Computed values

- Zr₂Se (space group P-3m1), using the Zr₂S cell parameters: WC DOS within ~0.2 eV of E_F 0.421 states/eV per atom, Fermi-surface average of v_F 3.353 10⁵ m/s
- Zr₃Nb₃N₄ (space group R32): r2SCAN DOS within ~0.2 eV of E_F 0.491 states/eV per atom
- Sr₂AuSi (space group Amm2): LAK DOS within ~0.2 eV of E_F 0.501 states/eV per atom, Fermi-surface average of v_F 3.761 10⁵ m/s
- TaIrCu (space group Cmcm): LDA DOS within ~0.2 eV of E_F 0.378 states/eV per atom
- LaPdZnSi₂ (space group I-4m2), using the LaPdZnGe₂ cell parameters: optB88-vdW DOS within ~0.2 eV of E_F 0.259 states/eV per atom
- WMoRuCu (space group Pmm2): LDA DOS within ~0.2 eV of E_F 0.736 states/eV per atom, Fermi-surface average of v_F 3.985 10⁵ m/s
- ZrTiC (space group Pmmn): r2SCAN+rVV10 DOS within ~0.2 eV of E_F 0.657 states/eV per atom
- Hf2Zn (space group I4/mmm): LDA DOS within ~0.2 eV of E_F 0.812 states/eV per atom, Fermi-surface average of v_F 3.811 10⁵ m/s
- V2Os (space group P-3m1): MS2 DOS within ~0.2 eV of E_F 0.535 states/eV per atom
- CsNaCd2Sb2 (space group P-3m1): vdW-DF3-opt2 DOS within ~0.2 eV of E_F 0.068 states/eV per atom
- Zr₂Ni₂Sn (space group Cmmm): HSE06 DOS within ~0.2 eV of E_F 0.444 states/eV per atom
- BaBe₂As₂ (space group I4/mmm), using the BaBe₂P₂ cell parameters: optB88-vdW DOS within ~0.2 eV of E_F 0.042 states/eV per atom
- Ta₂Ru (space group P4/mmm): GAM DOS within ~0.2 eV of E_F 0.860 states/eV per atom
- CaNiLiGa (space group R3m): rSCAN DOS within ~0.2 eV of E_F 0.593 states/eV per atom
- Sr2MgAu (space group R3m): r2SCAN+SOC DOS within ~0.2 eV of E_F 0.709 states/eV per atom, Fermi-surface average of v_F 4.673 10⁵ m/s
- HfSeTe (space group P-3m1): GW (G0W0 from PBE) DOS within ~0.2 eV of E_F 0.169 states/eV per atom
- SrAg₂O₂ (space group P-3m1): PBEsol DOS within ~0.2 eV of E_F 0.504 states/eV per atom, VRH shear modulus G 28.92 GPa, E_Hill 78.97 GPa, elastic constant C11 135.6 GPa, elastic constant C12 67.45 GPa, elastic constant C13 88.69 GPa
- Ti₂RhNi (space group P4/mmm), using the Sc₂RhNi cell parameters: HSE06 DOS within ~0.2 eV of E_F 0.972 states/eV per atom, Fermi-surface average of v_F 3.097 10⁵ m/s
- HfAuAl (space group P6₃/mmc): r2SCAN DOS within ~0.2 eV of E_F 0.621 states/eV per atom, total energy with respect to the F-43m structure 33.60 meV atom⁻¹
- AgCuAl₂ (space group I-4m2): PBEsol DOS within ~0.2 eV of E_F 0.365 states/eV per atom, Fermi-surface average of v_F 8.847 10⁵ m/s, unscreened plasma energy averaged over polarisation directions 7.988 eV, unscreened plasma energy in the basal plane 8.264 eV, Drude ħω_p (c-axis component) 7.407 eV, (ρλ)_avg over directions 8.074 10⁻¹⁶ Ω m²
- TaW (space group P21/m): TM DOS within ~0.2 eV of E_F 0.800 states/eV per atom, Fermi-surface average of v_F 5.245 10⁵ m/s
- AuInSn (space group F-43m): LDA DOS within ~0.2 eV of E_F 0.332 states/eV per atom, Fermi-surface average of v_F 10.84 10⁵ m/s
- TiWNiAl (space group F-43m): HSE06 DOS within ~0.2 eV of E_F 1.080 states/eV per atom, Fermi-surface average of v_F 2.664 10⁵ m/s
- Ta2HfSiC4 (space group P3m1): SCAN DOS within ~0.2 eV of E_F 0.329 states/eV per atom